Simulation summary

[HSE06 on r²SCAN geometries] indium zinc oxide (amorphous, 1 In per 2 Zn), Zn atom (bonded to 4 O at 1.87 to 2.13 Å), defect-free, melt-quenched sample 6 (remark: such values missed their lab check; a learned potential made the glass): quadrupole coupling C_Q of ⁶⁷Zn = -28.1 MHz
[LAK on r²SCAN geometries] gallium zinc oxide (amorphous, 1 Ga per 1 Zn), Zn atom (bonded to 4 O; 3.60 Å from the defect) at interstitial H (charge -1; as a hydroxyl; nearest metals Zn at 2.4 Å, Ga at 2.5 Å, Ga at 2.6 Å, Zn at 2.6 Å and Ga at 2.9 Å) (remark: such values missed their lab check; a learned potential made the glass; metals trap two of the electrons): quadrupole coupling C_Q of ⁶⁷Zn = -16.4 MHz
[HSE06 on r²SCAN geometries] amorphous In-Ga-Zn oxide (In:Ga:Zn = 5:1:6), Zn atom (bonded to 4 O at 1.92 to 2.03 Å) (the higher in coupling of 2 such), defect-free, quenched sample 6 (remark: such values missed their lab check; a learned potential made the glass): quadrupole coupling C_Q of ⁶⁷Zn = 12.8 MHz
[r2SCAN] amorphous In-Zn oxide (In:Zn = 1:5), Zn atom (bonded to 4 O; 3.37 Å from the defect) at an O vacancy with one H 2.7 Å away (charge -1; as H on metal; the missing O was bonded to 4 Zn; the metals nearest to the vacant site are Zn at 1.6 Å, Zn at 1.7 Å, Zn at 1.7 Å, Zn at 2.8 Å and Zn at 3.1 Å) (remark: such values missed their lab check; a learned potential made the glass; metals trap two of the electrons, and in HSE06 such forms are almost never as stable as charge +1): quadrupole coupling C_Q of ⁶⁷Zn = -17.6 MHz, field-gradient asymmetry η = 0.46
[LAK on r²SCAN geometries] amorphous oxide with a metal composition of In:Ga:Zn = 2:1:3, Zn atom (neighbours O at 1.90, 1.92 and 1.97 Å; H at 1.76 Å; nearest metal Zn at 2.87 Å; 1.76 Å from the defect) at an O vacancy holding one H (charge +1; as H on metal; the missing O was bonded to 2 In and 2 Zn; nearest metals Zn at 1.8 Å, In at 2.0 Å, In at 2.5 Å, Zn at 2.7 Å and In at 3.5 Å) (remark: such values missed their lab check; a learned potential made the glass): quadrupole coupling C_Q of ⁶⁷Zn = -25.9 MHz, field-gradient asymmetry η = 0.77
[HSE06 on r²SCAN geometries] amorphous oxide with a metal composition of In:Ga:Zn = 5:1:3, Zn atom (neighbours O at 1.93, 1.94 and 1.96 Å; H at 1.70 Å; nearest metal In at 2.96 Å; 1.7 Å from the defect) at interstitial H (charge -1; as H on metal; nearest metals Zn at 1.7 Å, In at 1.9 Å, Zn at 2.5 Å, Ga at 2.9 Å and In at 3.2 Å) (remark: such values missed their lab check; a learned potential made the glass; usually not the lowest form at this charge): quadrupole coupling C_Q of ⁶⁷Zn = 19.2 MHz, field-gradient asymmetry η = 0.34
[HSE06 on r²SCAN geometries] amorphous Ga-Zn oxide (Ga:Zn = 1:5), Zn atom (bonded to 4 O at 1.93 to 2.26 Å), defect-free, quenched sample 7 (remark: such values missed their lab check; a learned potential made the glass): quadrupole coupling C_Q of ⁶⁷Zn = 34.4 MHz
[r2SCAN] indium zinc oxide (amorphous, 2 In per 1 Zn), Zn atom (bonded to 4 O at 1.86 to 2.09 Å), defect-free, melt-quenched sample 6 (remark: such values missed their lab check; a learned potential made the glass): quadrupole coupling C_Q of ⁶⁷Zn = 25.6 MHz, field-gradient asymmetry η = 0.54
[LAK on r²SCAN geometries] amorphous oxide with a metal composition of In:Ga:Zn = 1:1:4, Zn atom (bonded to 4 O; 2.35 Å from the defect) at an O vacancy holding one H (charge -1; as H on metal; the missing O was bonded to 1 In and 2 Zn; nearest metals Zn at 1.6 Å, Zn at 1.8 Å, In at 1.8 Å, Zn at 2.8 Å and In at 2.9 Å) (remark: such values missed their lab check; a learned potential made the glass; metals trap two of the electrons, and in HSE06 such forms are almost never as stable as charge +1): quadrupole coupling C_Q of ⁶⁷Zn = 13.4 MHz
[HSE06 on r²SCAN geometries] indium zinc oxide (amorphous, 5 In per 1 Zn), Zn atom (bonded to 4 O at 1.91 to 2.01 Å), defect-free, melt-quenched sample 5 (remark: such values missed their lab check; a learned potential made the glass): quadrupole coupling C_Q of ⁶⁷Zn = -21.1 MHz
[HSE06 on r²SCAN geometries] amorphous In-Ga-Zn oxide (In:Ga:Zn = 2:1:1), Zn atom (bonded to 4 O; 3.30 Å from the defect) at interstitial H (charge +1; as a hydroxyl; nearest metals Zn at 2.6 Å, In at 2.7 Å, In at 3.0 Å, In at 3.0 Å and In at 3.0 Å) (remark: such values missed their lab check; a learned potential made the glass; includes a lasting rearrangement of the glass): quadrupole coupling C_Q of ⁶⁷Zn = 16.9 MHz
[r2SCAN] amorphous oxide with a metal composition of In:Ga:Zn = 3:2:1, Zn atom (bonded to 4 O at 1.90 to 2.05 Å), defect-free, melt-quenched sample 7 (remark: such values missed their lab check; a learned potential made the glass): quadrupole coupling C_Q of ⁶⁷Zn = -21.0 MHz, field-gradient asymmetry η = 0.28
[HSE06 on r²SCAN geometries] amorphous Ga-Zn oxide (Ga:Zn = 2:1), Zn atom (bonded to 4 O; 2.52 Å from the defect) at interstitial H (charge +1; as a hydroxyl; nearest metals Zn at 2.3 Å, Ga at 2.4 Å, Zn at 2.5 Å, Ga at 2.7 Å and Ga at 3.2 Å) (remark: such values missed their lab check; a learned potential made the glass; includes a lasting rearrangement of the glass): quadrupole coupling C_Q of ⁶⁷Zn = 29.0 MHz
[HSE06 on r²SCAN geometries] indium zinc oxide (amorphous, 1 In per 1 Zn), Zn atom (bonded to 4 O at 1.92 to 2.04 Å), defect-free, melt-quenched sample 5 (remark: such values missed their lab check; a learned potential made the glass): quadrupole coupling C_Q of ⁶⁷Zn = 21.5 MHz
[LAK on r²SCAN geometries] amorphous Ga-Zn oxide (Ga:Zn = 5:1), Zn atom (bonded to 4 O; to 3 O without the defect; 3.86 Å from the defect) at an O vacancy holding one H (charge -1; as H on metal; the missing O was bonded to 3 Ga; nearest metals Ga at 1.5 Å, Ga at 1.5 Å, Ga at 1.8 Å, Ga at 3.3 Å and Ga at 3.5 Å) (remark: such values missed their lab check; a learned potential made the glass; metals trap two of the electrons): quadrupole coupling C_Q of ⁶⁷Zn = 30.8 MHz
[HSE06 on r²SCAN geometries] gallium zinc oxide (amorphous, 1 Ga per 2 Zn), Zn atom (bonded to 4 O; to 5 O without the defect; 3.36 Å from the defect) at an O vacancy holding one H (charge -1; as H on metal; the missing O was bonded to 4 Zn; nearest metals Zn at 1.8 Å, Zn at 1.8 Å, Zn at 2.0 Å, Zn at 2.2 Å and Ga at 3.1 Å) (remark: such values missed their lab check; a learned potential made the glass; it may ionize in a larger cell; metals trap two of the electrons, and in HSE06 such forms are almost never as stable as charge +1): quadrupole coupling C_Q of ⁶⁷Zn = 40.3 MHz
[r2SCAN] amorphous oxide with a metal composition of In:Ga:Zn = 1:3:2, Zn atom (bonded to 4 O at 1.87 to 2.01 Å), defect-free, melt-quenched sample 8 (remark: such values missed their lab check; a learned potential made the glass): quadrupole coupling C_Q of ⁶⁷Zn = -25.0 MHz, field-gradient asymmetry η = 0.67
[r2SCAN] amorphous oxide with a metal composition of In:Ga:Zn = 1:1:2, Zn atom (bonded to 4 O and 1 H; to 4 O without the defect; 1.87 Å from the defect) at an O vacancy with one H 2.1 Å away (charge -1; as H on metal; the missing O was bonded to 1 Ga and 3 Zn; the metals nearest to the vacant site are Ga at 1.5 Å, Zn at 1.7 Å, Zn at 1.8 Å, Zn at 2.0 Å and Zn at 3.3 Å) (remark: such values missed their lab check; a learned potential made the glass; it may ionize in a larger cell; metals trap two of the electrons, and in HSE06 such forms are almost never as stable as charge +1): quadrupole coupling C_Q of ⁶⁷Zn = -11.2 MHz, field-gradient asymmetry η = 0.63
[HSE06 on r²SCAN geometries] amorphous In-Zn oxide (In:Zn = 1:3), Zn atom (bonded to 4 O at 1.91 to 2.03 Å), defect-free, quenched sample 7 (remark: such values missed their lab check; a learned potential made the glass): quadrupole coupling C_Q of ⁶⁷Zn = -16.7 MHz
[LAK on r²SCAN geometries] amorphous oxide with a metal composition of In:Ga:Zn = 1:3:6, Zn atom (bonded to 4 O; 2.81 Å from the defect) at an O vacancy holding two H (charge 0; as two H on metals; the missing O was bonded to 1 Ga and 3 Zn; nearest metals Ga at 1.6 Å, Zn at 2.1 Å, Zn at 2.2 Å, Zn at 2.7 Å and Zn at 3.4 Å) (remark: such values missed their lab check; a learned potential made the glass): quadrupole coupling C_Q of ⁶⁷Zn = 11.0 MHz